When a substitutional Mg atom in Si (elemental silicon) (charge 0, spin 1, about C3v symmetry, nucleus: Si with 3 Si at 2.32 to 2.33 Å and 1 Mg at 2.61 Å, with the most spin, mean of 3 alike) is calculated with PBEsol on HSE06 geometries, the N↑ − N↓ in the atom's Voronoi cell is 0.213 electrons.